DFT results

gas-phase reaction of IrCl(CO)3 with CH3OH giving the oxidative-addition product IrH(CH3O)Cl(CO)3 | ωB97X-D3(BJ) | O···H distance for the cleaved bond in the product: 2.58 Å | Mayer bond index for the cleaved O-H bond in the product: 0.00 | r(Ir–O) for the bond formed in the product: 2.01 Å | Ir–O Mayer bond order in the product (new bond): 0.68 | r(Ir–H) for the bond formed in the product: 1.59 Å | Ir–H Mayer bond order in the product (new bond): 0.84
abstraction reaction SiH3N(CH3)2 + O → SiH3N(CH2)(CH3) + OH in the gas phase | ωB97X-D3(BJ) | O-H distance (new bond, second product): 0.98 Å | Mayer bond index for the O-H bond formed in the second product: 0.99 | Hirshfeld charge at the O center of the second product: -0.17 e